Relaxed structures from a DFT study of Ag on In's site in InP (F-43m)

They can include metastable forms and reference structures, such as a clean host or a free molecule. Learned potentials proposed many of the starting structures, and made any amorphous part.

A periodic cell (AgIn127P128, net moment 2 μB), relaxed in HSE06:
256
Lattice="-11.8044 11.8044 11.8044 11.8044 -11.8044 11.8044 11.8044 11.8044 -11.8044" pbc="T T T"
P 13.212 10.342 -10.343
In 11.789 8.854 -8.854
P 7.374 7.375 -7.375
P 13.276 7.378 -7.378
P 10.318 10.321 -7.367
P 7.372 13.277 -7.373
In 5.901 5.901 -5.901
In 11.801 5.901 -5.901
In 8.847 8.848 -5.895
In 5.897 11.801 -5.898
In 11.8 11.8 -5.905
P 7.385 4.43 -4.43
P 13.281 4.427 -4.426
P 4.429 7.384 -4.429
P 10.33 7.377 -4.423
P 7.376 10.33 -4.422
P 4.424 13.281 -4.424
In 5.906 2.957 -2.957
In 11.803 2.951 -2.951
In 17.708 2.951 -2.951
In 2.957 5.905 -2.956
In 14.755 5.903 -2.952
In 11.806 8.854 -2.95
In 8.853 11.806 -2.95
In 5.903 14.756 -2.951
In 2.951 17.71 -2.951
In 8.855 5.903 -2.949
In 5.902 8.854 -2.948
In 2.95 11.803 -2.95
P 1.469 1.458 -1.457
P 7.376 1.476 -1.476
P 13.279 1.476 -1.476
P 19.181 1.473 -1.473
P 4.446 4.445 -1.483
P 10.329 4.426 -1.473
P 16.231 4.426 -1.476
P 1.476 7.374 -1.476
P 7.385 7.385 -1.475
P 13.281 7.377 -1.474
P 4.425 10.329 -1.473
P 10.331 10.332 -1.475
P 1.476 13.28 -1.475
P 7.377 13.281 -1.474
P 4.425 16.233 -1.476
P 1.473 19.183 -1.473
In 2.949 2.947 -0.053
In 5.896 0.001 -0.001
In 11.802 0.001 -0.001
In 17.707 -0.004 0.004
In 8.851 2.951 0
In 14.754 2.952 0.001
In 0.001 5.893 -0.001
In 5.911 5.91 0
In 11.804 5.903 0.001
In 2.95 8.85 0
In 8.857 8.858 0.002
In 0.001 11.802 -0.001
In 5.902 11.804 0.001
In 2.951 14.755 0.001
In -0.004 17.71 0.004
P 7.377 -1.473 1.473
P 13.279 -1.473 1.473
P 19.168 -1.485 1.485
P 22.141 1.399 1.464
P 4.417 1.484 1.461
P 10.329 1.478 1.478
P 16.23 1.476 1.475
P 1.483 4.412 1.461
P 7.378 4.428 1.478
P 13.279 4.428 1.478
P -1.473 7.375 1.473
P 4.428 7.377 1.478
P 10.33 7.379 1.478
P 1.478 10.328 1.478
P 7.378 10.329 1.478
P -1.473 13.279 1.473
P 4.428 13.28 1.478
P 1.476 16.231 1.475
In 5.897 -2.946 2.946
In 11.803 -2.948 2.949
In 2.923 0.01 2.916
In 0.006 2.917 2.914
In 5.895 2.948 2.944
In 17.709 2.948 2.949
In -2.947 5.896 2.946
In 2.947 5.892 2.943
In 0 8.851 2.95
In -2.947 11.803 2.947
In 2.947 17.712 2.948
In 17.696 -2.957 2.957
In 8.852 0 2.951
In 14.753 0.002 2.951
In 20.65 -0.012 2.954
In 11.803 2.956 2.956
In 8.854 5.904 2.954
In 14.756 5.903 2.954
In 5.903 8.853 2.954
In 11.804 8.855 2.954
In 2.955 11.803 2.955
In 8.854 11.805 2.954
In 0.001 14.755 2.95
In 5.903 14.756 2.954
In -2.957 17.699 2.956
P 7.373 -4.424 4.424
P 13.278 -4.422 4.422
P 4.408 -1.47 4.407
P 10.327 -1.476 4.427
P 16.225 -1.474 4.429
P 1.473 1.473 4.425
P 7.375 1.478 4.423
P 13.278 1.477 4.428
P -1.471 4.406 4.406
P 4.426 4.426 4.425
P 10.33 4.435 4.436
P 16.233 4.426 4.426
P -4.424 7.372 4.423
P 1.477 7.373 4.422
P 7.381 7.381 4.432
P 13.282 7.382 4.432
P -1.475 10.327 4.426
P 4.434 10.33 4.435
P 10.331 10.332 4.43
P -4.42 13.279 4.42
P 1.476 13.279 4.427
P 7.381 13.282 4.432
P -1.474 16.227 4.427
P 4.425 16.235 4.425
In 5.903 -5.902 5.902
In 11.805 -5.898 5.898
In 8.851 -2.952 5.902
In 14.752 -2.95 5.903
In 2.947 -2.948 5.897
In 5.892 0.003 5.891
In 11.803 -0.001 5.903
In -2.95 2.948 5.897
In 2.951 2.951 5.899
In 8.852 2.952 5.902
In 14.755 2.952 5.902
In -5.902 5.903 5.902
In 0.002 5.89 5.889
In 5.902 5.902 5.902
In 11.806 5.915 5.914
In -2.951 8.85 5.901
In 2.951 8.851 5.901
In 8.858 8.858 5.909
In -5.894 11.805 5.895
In -0.001 11.803 5.902
In 5.913 11.807 5.913
In -2.95 14.753 5.902
In 2.951 14.756 5.901
P 7.379 -7.379 7.379
P 13.287 -7.364 7.365
P 4.425 -4.425 7.374
P 10.326 -4.428 7.378
P 1.475 -1.475 7.377
P 7.369 -1.475 7.37
P 13.277 -1.476 7.38
P -1.475 1.475 7.377
P 4.425 1.476 7.376
P 10.327 1.476 7.377
P -4.425 4.425 7.375
P 1.475 4.425 7.376
P 7.379 4.43 7.379
P 13.28 4.429 7.38
P -7.378 7.379 7.379
P -1.474 7.368 7.369
P 4.428 7.379 7.378
P 10.334 7.399 7.399
P -4.426 10.326 7.376
P 1.475 10.326 7.376
P 7.395 10.334 7.397
P -7.359 13.288 7.36
P -1.475 13.278 7.379
P 4.427 13.28 7.379
In 8.849 -0.001 8.85
In -0.001 8.849 8.849
In 11.858 -8.864 8.865
In 8.861 -5.913 8.858
In 5.903 -2.954 8.852
In 11.804 -2.955 8.855
In 2.951 -0.001 8.853
In -0.001 2.951 8.853
In 5.903 2.951 8.853
In 11.803 2.951 8.854
In -2.953 5.902 8.852
In 2.951 5.902 8.853
In 8.855 5.907 8.857
In -5.909 8.86 8.856
In 5.905 8.855 8.856
In 11.81 8.89 8.888
In -2.954 11.804 8.854
In 2.95 11.803 8.853
In 8.886 11.81 8.886
In -8.856 11.857 8.859
P 10.343 -7.393 10.323
P 7.381 -4.431 10.327
P 4.428 -1.478 10.329
P 10.326 -1.476 10.327
P 1.475 1.475 10.329
P 7.376 1.474 10.328
P -1.478 4.427 10.329
P 4.424 4.424 10.327
P 10.329 4.427 10.329
P -4.429 7.381 10.327
P 1.473 7.376 10.328
P 7.371 7.373 10.332
P -7.387 10.343 10.321
P -1.476 10.326 10.326
P 4.425 10.329 10.329
P 10.336 10.34 10.406
Ag 11.834 -11.767 11.766
In 8.885 -8.886 11.798
In 5.913 -5.913 11.802
In 2.955 -2.955 11.806
In 8.854 -2.954 11.804
In 0.001 0.001 11.807
In 5.902 -0.001 11.805
In 2.95 2.95 11.806
In -2.955 2.955 11.806
In 8.853 2.95 11.803
In -5.913 5.914 11.802
In -0.001 5.901 11.805
In 5.897 5.898 11.808
In 8.846 8.849 11.816
In -8.882 8.888 11.794
In -2.952 8.854 11.804
In 2.949 8.853 11.803
P 7.396 -7.397 13.275
P 4.434 -4.435 13.279
P 1.478 -1.477 13.281
P 7.378 -1.478 13.279
P -1.478 1.478 13.281
P 4.425 1.473 13.28
P -4.435 4.434 13.279
P 1.473 4.425 13.28
P 7.376 4.422 13.279
P -7.397 7.398 13.275
P -1.477 7.377 13.28
P 4.421 7.376 13.279
P 10.318 7.367 13.288
In 5.903 -2.954 14.756
In 2.95 0 14.759
In -0.001 2.95 14.759
In 5.902 2.949 14.755
In -2.953 5.902 14.756
In 2.948 5.901 14.755
P 4.427 -1.478 16.232
P 1.476 1.476 16.235
P -1.478 4.426 16.233
P 4.429 4.429 16.225
In 2.947 -2.943 17.717
In 0.001 0.001 17.716
In -2.943 2.946 17.717
In 2.957 2.957 17.705
P 1.483 -1.46 19.197
P -1.461 1.481 19.198

A periodic cell (AgIn127P128, charge -1, net moment 1 μB), relaxed in HSE06:
256
Lattice="-11.8044 11.8044 11.8044 11.8044 -11.8044 11.8044 11.8044 11.8044 -11.8044" pbc="T T T"
In 11.805 8.859 -8.855
In 8.862 11.815 -8.862
P 7.373 7.375 -7.374
P 13.277 7.379 -7.378
P 10.327 10.329 -7.378
P 7.379 13.28 -7.379
In 5.891 5.906 -5.892
In 11.803 5.903 -5.901
In 8.853 8.854 -5.904
In 5.904 11.806 -5.904
In 11.806 11.796 -5.895
P 7.369 4.423 -4.422
P 13.279 4.426 -4.426
P 4.415 7.376 -4.416
P 10.325 7.376 -4.425
P 7.379 10.329 -4.428
P 13.28 10.321 -4.418
P 4.429 13.285 -4.429
In 5.896 8.856 -2.953
In 2.956 11.801 -2.956
In 8.853 11.805 -2.951
In 5.904 14.758 -2.953
In 2.954 17.708 -2.954
In 5.876 2.967 -2.934
In 8.845 5.902 -2.949
In 14.759 5.9 -2.949
In 2.897 5.952 -2.899
In 11.803 8.848 -2.946
P 1.464 1.505 -1.464
P 7.369 1.48 -1.478
P 13.279 1.475 -1.475
P 4.396 4.438 -1.464
P 10.326 4.424 -1.477
P 16.235 4.425 -1.477
P 7.371 7.376 -1.474
P 13.281 7.375 -1.473
P 4.442 10.345 -1.477
P 10.327 10.327 -1.473
P 1.477 13.276 -1.477
P 7.384 13.288 -1.475
P 4.427 16.232 -1.476
P 1.478 19.185 -1.478
P 1.422 7.396 -1.423
In -0.004 0.02 0.004
In 5.892 0.01 0.004
In 11.803 0 0.001
In 8.845 2.952 0.001
In 14.759 2.952 -0.002
Ag 0.022 5.882 -0.021
In 5.881 5.906 0.004
In 11.802 5.901 -0.001
In 2.943 8.841 -0.043
In 8.846 8.851 -0.001
In 0.001 11.792 -0.001
In 5.909 11.811 -0.002
In 2.95 14.752 -0.002
In 0.001 17.709 -0.001
In 2.898 3.002 0.051
P -1.44 7.347 1.444
P 1.474 -1.47 1.474
P 7.374 -1.472 1.473
P 13.277 -1.477 1.477
P 19.182 -1.475 1.478
P -1.477 1.49 1.477
P 4.416 1.485 1.474
P 10.326 1.477 1.474
P 16.23 1.474 1.475
P 7.371 4.427 1.474
P 13.281 4.429 1.473
P 19.185 4.411 1.465
P 1.422 4.478 1.493
P 4.41 7.379 1.478
P 10.327 7.377 1.476
P 1.491 10.328 1.467
P 7.376 10.328 1.478
P -1.474 13.277 1.474
P 4.428 13.282 1.475
P 1.473 16.23 1.473
P -1.476 19.184 1.476
In 0.044 2.957 2.939
In 11.803 2.956 2.947
In 17.712 2.952 2.946
In -2.917 5.876 2.918
In 2.943 5.858 2.939
In 8.846 5.901 2.949
In 0.026 8.823 2.921
In 5.89 8.844 2.942
In -2.946 11.793 2.946
In 2.95 11.8 2.947
In 2.946 17.708 2.947
In 5.904 -2.951 2.953
In 11.805 -2.953 2.958
In 17.708 -2.95 2.952
In 2.954 0.004 2.954
In 8.853 -0.002 2.953
In 14.755 0.001 2.951
In 5.896 2.948 2.954
In 14.758 5.905 2.95
In 11.802 8.854 2.952
In 8.851 11.802 2.951
In -0.003 14.753 2.951
In 5.901 14.756 2.951
In -2.953 17.708 2.953
P 7.378 -4.425 4.428
P 13.279 -4.428 4.433
P 4.428 -1.478 4.428
P 10.327 -1.476 4.428
P 16.232 -1.475 4.425
P 1.477 1.458 4.444
P 7.379 1.474 4.428
P 13.28 1.484 4.42
P -1.465 4.411 4.425
P 4.442 4.425 4.443
P 10.327 4.429 4.425
P 16.233 4.427 4.424
P -4.405 7.366 4.405
P 1.491 7.368 4.425
P 7.376 7.379 4.426
P 13.281 7.38 4.428
P -1.464 10.309 4.407
P 4.426 10.328 4.426
P 10.331 10.331 4.43
P -4.424 13.273 4.424
P 1.474 13.278 4.424
P 7.377 13.278 4.425
P -1.479 16.23 4.429
P 4.418 16.231 4.42
In 11.8 -5.899 5.922
In 2.951 -2.952 5.903
In 8.862 -2.96 5.914
In 14.758 -2.948 5.907
In 5.904 -0.003 5.904
In 11.806 0.007 5.895
In 2.956 2.946 5.899
In -2.946 2.952 5.898
In 8.853 2.951 5.903
In 14.758 2.954 5.9
In -5.89 5.902 5.891
In 0.001 5.901 5.89
In 5.909 5.9 5.909
In 11.803 5.904 5.902
In -2.946 8.848 5.891
In 2.95 8.848 5.898
In 8.851 8.853 5.9
In -5.907 11.809 5.907
In 0 11.794 5.892
In 5.9 11.802 5.9
In -2.957 14.755 5.905
In 2.949 14.754 5.901
In 8.85 14.752 5.907
In 5.896 17.704 5.895
P 13.268 -7.367 7.407
P 4.425 -4.427 7.376
P 10.327 -4.425 7.393
P 7.379 -1.477 7.378
P 13.281 -1.459 7.361
P -1.475 1.473 7.38
P 4.429 1.472 7.383
P 10.329 1.477 7.376
P -4.424 4.427 7.376
P 1.477 4.425 7.374
P 7.384 4.426 7.386
P 13.28 4.428 7.377
P -7.371 7.378 7.371
P -1.474 7.376 7.375
P 4.428 7.377 7.38
P 10.33 7.38 7.379
P -4.424 10.326 7.371
P 1.474 10.326 7.376
P 7.376 10.326 7.376
P -7.383 13.285 7.383
P -1.476 13.274 7.372
P 4.422 13.277 7.375
P 7.362 16.229 7.361
In 5.906 14.75 8.848
In 11.752 -8.804 8.904
In 8.867 -5.948 8.861
In 5.908 -2.957 8.855
In 11.847 -2.963 8.86
In 2.953 -0.003 8.856
In 8.858 -0.004 8.854
In 5.904 2.949 8.856
In 11.806 2.948 8.854
In 0.002 2.952 8.85
In -2.951 5.905 8.851
In 2.95 5.9 8.85
In 8.857 5.904 8.858
In -5.905 8.859 8.852
In -0.003 8.853 8.851
In 5.901 8.853 8.854
In 11.804 8.86 8.855
In -8.87 11.829 8.87
In -2.957 11.807 8.853
In 2.949 11.802 8.852
In 8.85 11.809 8.851
In -0.002 14.752 8.851
P 7.381 -4.437 10.314
P 4.429 -1.479 10.33
P 10.338 -1.477 10.314
P 1.476 1.475 10.33
P 7.38 1.474 10.33
P -1.473 4.429 10.328
P 4.427 4.426 10.33
P 10.331 4.425 10.332
P -4.428 7.38 10.328
P 1.473 7.375 10.328
P 7.379 7.379 10.332
P -7.382 10.337 10.326
P -1.479 10.33 10.328
P 4.418 10.322 10.329
P 10.33 10.335 10.33
P 7.361 13.263 10.327
P 10.314 -7.327 10.38
In 8.867 -8.847 11.759
In 5.916 -5.904 11.803
In 2.953 -2.952 11.807
In 8.887 -2.983 11.778
In -0.001 0 11.806
In 5.913 -0.011 11.805
In 2.954 2.948 11.807
In 8.854 2.949 11.807
In -2.947 2.955 11.806
In -5.903 5.904 11.805
In 0.001 5.901 11.807
In 5.902 5.903 11.806
In 2.946 8.849 11.806
In -8.855 8.86 11.805
In -2.953 8.854 11.806
In 8.855 8.859 11.803
In 5.896 11.797 11.803
P 4.43 -4.429 13.278
P 1.477 -1.474 13.283
P 7.399 -1.496 13.268
P -1.474 1.476 13.283
P 4.433 1.469 13.281
P -4.426 4.429 13.281
P 1.478 4.424 13.283
P 7.376 4.426 13.283
P -7.379 7.38 13.279
P -1.476 7.378 13.282
P 4.425 7.376 13.283
In 5.914 -2.957 14.75
In 2.952 0.002 14.761
In -0.001 2.952 14.763
In 5.9 2.95 14.761
In -2.949 5.901 14.762
In 2.949 5.902 14.763
P 4.434 -1.479 16.228
P 1.479 1.479 16.239
P -1.474 4.427 16.238
P 4.422 4.423 16.239
In 2.952 -2.946 17.709
In -0.004 0.009 17.716
In 2.934 2.967 17.731
P 1.479 -1.468 19.186
P -1.474 1.484 19.19

A periodic cell (AgIn127P128, charge -2), relaxed in HSE06:
256
Lattice="-11.8044 11.8044 11.8044 11.8044 -11.8044 11.8044 11.8044 11.8044 -11.8044" pbc="T T T"
In 8.849 11.806 -8.849
P 7.375 7.38 -7.375
P 13.282 7.386 -7.369
P 10.326 10.331 -7.375
P 7.375 13.279 -7.373
In 5.9 5.907 -5.898
In 8.847 8.859 -5.896
In 14.749 8.854 -5.901
In 5.887 11.819 -5.882
In 11.799 11.806 -5.898
P 7.372 4.426 -4.421
P 4.427 7.382 -4.424
P 10.326 7.38 -4.424
P 7.373 10.333 -4.423
P 4.424 13.282 -4.405
P 10.324 13.279 -4.424
In 14.752 5.9 -2.96
In 5.898 2.952 -2.947
In 2.948 5.911 -2.949
In 8.849 5.907 -2.949
In 5.887 8.873 -2.936
In 11.799 8.857 -2.949
In 8.832 11.819 -2.936
In 5.867 14.809 -2.917
In 3.004 17.672 -2.917
P 1.477 1.472 -1.473
P 7.377 1.474 -1.475
P 13.281 1.478 -1.479
P 19.181 1.476 -1.477
P 4.424 4.43 -1.473
P 10.329 4.426 -1.477
P 16.228 4.425 -1.479
P 1.476 7.387 -1.475
P 7.375 7.382 -1.476
P 13.28 7.377 -1.477
P 10.324 10.331 -1.476
P 4.424 10.35 -1.474
P 7.355 13.282 -1.474
P 1.477 19.16 -1.474
P 1.508 13.313 -1.443
P 4.393 16.198 -1.442
In 5.867 17.672 -0.053
In 11.808 0.004 0
In 17.702 0.004 0.001
In 2.951 2.951 0
In 8.853 2.951 0
In 14.755 2.951 0
In 0.002 5.911 -0.003
In 5.899 5.911 0.003
In 11.808 5.898 0.001
In 17.702 5.898 -0.001
In 2.951 8.882 0
In 8.854 8.852 0.006
In 11.795 11.807 0.003
Ag 2.95 14.756 0
In 8.824 14.755 0
In 2.95 20.628 0
In 0.002 23.599 0.003
In 5.867 11.839 0.053
In 0.034 17.672 0.053
P 4.393 13.313 1.442
P 1.508 16.198 1.443
P 13.28 -1.475 1.478
P 19.176 -1.47 1.475
P -1.476 1.474 1.475
P 4.424 1.472 1.474
P 10.329 1.476 1.477
P 16.228 1.478 1.479
P 1.477 4.43 1.473
P 7.377 4.429 1.475
P 13.281 4.425 1.479
P -1.474 7.382 1.476
P 4.425 7.387 1.475
P 10.334 7.372 1.475
P 7.385 10.321 1.473
P 1.477 10.351 1.474
P -1.454 13.282 1.474
P 10.319 13.281 1.475
P 7.355 16.229 1.474
P 4.424 19.16 1.474
P 1.476 22.124 1.475
In 2.948 -0.009 2.949
In 8.849 -0.004 2.949
In 0.003 2.952 2.947
In 5.898 2.95 2.947
In -2.947 5.907 2.949
In 2.953 5.911 2.949
In 0.014 8.873 2.936
In -2.931 11.819 2.936
In 3.004 11.839 2.917
In 5.867 14.702 2.917
In 0.034 14.808 2.917
In 2.898 17.672 2.917
In 17.704 -2.947 2.956
In 14.752 0.002 2.96
In 11.806 2.948 2.96
In 17.704 2.954 2.96
In 8.857 5.9 2.955
In 14.758 5.9 2.96
In 11.805 8.849 2.955
In 5.906 8.862 2.955
In 8.844 11.8 2.955
In -2.942 17.711 2.955
In -0.005 20.648 2.955
P 4.427 -1.48 4.424
P 10.326 -1.478 4.424
P 16.231 -1.473 4.431
P 1.476 1.474 4.426
P 7.372 1.476 4.421
P 13.28 1.476 4.436
P -1.471 4.426 4.421
P 4.426 4.428 4.426
P 10.331 4.427 4.431
P 16.23 4.426 4.436
P -4.425 7.38 4.424
P 1.474 7.382 4.424
P 7.379 7.375 4.429
P 13.278 7.375 4.431
P -1.472 10.333 4.423
P 4.423 10.321 4.435
P 10.331 10.326 4.429
P -4.423 13.279 4.424
P 1.477 13.282 4.405
P 7.385 13.282 4.435
P -1.484 16.228 4.435
P 4.424 16.229 4.405
In 8.847 -2.957 5.896
In 14.749 -2.952 5.901
In 5.9 -0.005 5.898
In 11.8 -0.004 5.911
In 8.852 2.946 5.901
In -2.951 2.957 5.901
In 2.951 2.951 5.902
In 14.755 2.951 5.931
In -5.898 5.906 5.911
In 0.001 5.907 5.898
In 5.906 5.9 5.906
In 11.818 5.888 5.922
In 8.859 8.847 5.908
In -2.946 8.859 5.896
In 2.956 8.852 5.903
In -5.898 11.806 5.898
In 0.014 11.819 5.882
In 5.906 11.8 5.893
In 11.805 11.8 5.906
In 8.854 14.75 5.903
In -2.953 14.761 5.903
In 2.95 14.755 5.873
In -0.005 17.711 5.893
In 5.887 17.692 5.882
P 13.28 -7.376 7.378
P 4.427 -4.429 7.374
P 10.326 -4.429 7.375
P 1.475 -1.47 7.383
P 7.375 -1.478 7.375
P 13.282 -1.484 7.369
P 4.428 1.476 7.378
P 10.32 1.478 7.369
P -4.419 4.424 7.369
P 1.473 4.426 7.378
P 7.381 4.427 7.38
P 13.281 4.425 7.399
P -1.473 7.38 7.375
P 4.426 7.372 7.383
P 10.332 7.374 7.382
P -4.425 10.331 7.375
P 1.474 10.331 7.373
P 7.38 10.326 7.38
P 13.278 10.325 7.38
P -7.379 13.278 7.378
P -1.474 13.279 7.374
P 4.425 13.281 7.369
P 1.476 16.23 7.369
In 8.849 -5.904 8.849
In 5.9 -2.955 8.849
In 11.8 -2.942 8.849
In 8.862 -0.004 8.849
In -2.961 5.906 8.849
In -5.898 8.844 8.849
In 0.001 8.857 8.849
In -2.947 11.806 8.849
In 2.953 11.806 8.844
In 0.002 14.758 8.844
In 5.899 14.752 8.844
In 11.808 -8.854 8.857
In 2.95 0.004 8.857
In 14.702 0.034 8.888
In 5.911 2.948 8.855
In 11.838 2.898 8.888
In -0.01 2.954 8.855
In 2.951 5.898 8.857
In 8.873 5.888 8.868
In 5.906 8.849 8.855
In 11.818 8.833 8.868
In -8.851 11.795 8.855
In 8.857 11.8 8.855
P 10.329 -7.376 10.329
P 7.372 -4.432 10.329
P 4.428 -1.475 10.329
P 10.32 -1.484 10.331
P 1.471 1.478 10.331
P 7.386 1.476 10.33
P -1.485 4.426 10.33
P 4.43 4.425 10.331
P 10.35 4.425 10.331
P -4.419 7.386 10.331
P 1.473 7.377 10.329
P 7.381 7.375 10.328
P -7.379 10.32 10.33
P -1.471 10.334 10.329
P 4.426 10.329 10.327
P 10.331 10.324 10.328
In 8.853 -8.853 11.804
In 2.951 -2.951 11.804
In 8.852 -2.952 11.799
In 5.911 0.002 11.801
In 11.838 0.034 11.751
In 2.951 2.951 11.804
In 8.882 2.951 11.804
In -0.01 5.9 11.801
In 5.911 5.9 11.807
In -2.951 8.854 11.799
In 2.951 8.853 11.804
In 8.852 8.854 11.81
In -5.905 11.795 11.801
P 7.377 -7.378 13.282
P 4.426 -4.427 13.282
P 1.473 -1.475 13.279
P 7.382 -1.473 13.281
P 4.43 1.478 13.278
P 1.471 4.424 13.278
P 7.386 4.426 13.279
P -1.48 7.375 13.281
P 4.428 7.377 13.279
P 10.32 7.386 13.277
P -4.43 10.324 13.281
In -2.972 5.887 14.741
In -5.917 8.833 14.741
In 5.906 -2.947 14.754
In 2.951 0.004 14.752
In -0.01 2.948 14.753
In 5.911 2.954 14.753
In 2.95 5.898 14.752
In -0.005 8.849 14.754
P 4.426 -1.47 16.225
P 1.473 1.476 16.23
P -1.481 4.427 16.229
P 4.428 4.426 16.231
P -4.431 7.374 16.227
P 1.475 7.372 16.225
In 2.956 -2.95 17.706
In 2.951 2.951 17.707
In -0.005 5.9 17.702
P 4.423 -4.418 19.174
P -1.471 1.476 19.188
P -4.43 4.427 19.178
